Computed values

[B2GP-PLYP-D3(BJ)//ωB97X-D3(BJ)] gaseous IrHF, name: fluorohydridoiridium (remark: a ground state's spin is unsure): electronic energy of the quartet relative to the doublet = 0.18 eV
[PBE0-D3(BJ)//ωB97X-D3(BJ)] gaseous WHF3⁻, doublet, anion of: trifluorohydridotungsten (remark: a ground state's spin is unsure): electronic energy of the quartet relative to the doublet = -0.02 eV
[B2GP-PLYP-D3(BJ)//ωB97X-D3(BJ)] gaseous Ru(C4H6)⁻, doublet, anion of: (butadiene)ruthenium: electronic energy of the quartet relative to the doublet = 0.47 eV
[r²SCAN-D4//ωB97X-D3(BJ)] gaseous MoCpH(CO)⁺, doublet, cation of: carbonyl(cyclopentadienyl)hydridomolybdenum: electronic energy of the quartet relative to the doublet = 0.24 eV